tetragonal Cr4Re [I4/m, no. 87], (310) surface by DFT-r2SCAN (remark: on (310), next to Cr) => r2SCAN H2O* dissociation barrier 0.32 eV, r2SCAN dissociative adsorption energy of H2O (adjacent fragments) -2.69 eV, r2SCAN transition-state energy for H2O dissociation -0.437 eV